DFT results

1. gas-phase reaction Ba(dmap)2 + H2O → Ba(OH)(dmap) + Hdmap, dmap: 1-dimethylamino-2-propoxo: transition-state theory on PBE0-D3(BJ) (remark: not checked against measurements; the saddle lies below the separated products; the reactants first form a complex; the barrier from the reactants' complex may be much higher; at the collision or kT/h limit) log10 of the reaction frequency per molecule (s⁻¹) in 100 Pa of co-reactant at 400 °C 6.9
2. gas-phase reaction Bi(NMe2)3 + NH3 → Bi(NH2)(NMe2)2 + HNMe2: transition-state theory on ωB97M(2)//PBE0-D3(BJ) (remark: not checked against measurements; the barrier from the reactants' complex may be much higher) log10 of the reaction frequency per molecule (s⁻¹) in 100 Pa of co-reactant at 200 °C -4.4, log10 of the reaction frequency per molecule (s⁻¹) in 100 Pa of co-reactant at 300 °C -3.1, log10 of the reaction frequency per molecule (s⁻¹) in 100 Pa of co-reactant at 400 °C -2.2
3. gas-phase reaction SiH4 + H2S → SiH3(SH) + H2: transition-state theory on PBE0-D3(BJ) (remark: not checked against measurements; the barrier from the reactants' complex may be much higher) log10 of the reaction frequency per molecule (s⁻¹) in 100 Pa of co-reactant at 200 °C -16.1, log10 of the reaction frequency per molecule (s⁻¹) in 100 Pa of co-reactant at 300 °C -12.5, log10 of the reaction frequency per molecule (s⁻¹) in 100 Pa of co-reactant at 400 °C -10.0
4. the gas-phase reaction Y(OEt)3 + NH3 → Y(NH2)(OEt)2 + EtOH: transition-state theory on ωB97M-V//PBE0-D3(BJ) (remark: not checked against measurements; the saddle lies below the separated products; the reactants first form a complex; the barrier from the reactants' complex may be much higher) log10 of the reaction frequency per molecule (s⁻¹) in 100 Pa of co-reactant at 200 °C -0.8, log10 of the reaction frequency per molecule (s⁻¹) in 100 Pa of co-reactant at 300 °C 0.8, log10 of the reaction frequency per molecule (s⁻¹) in 100 Pa of co-reactant at 400 °C 1.9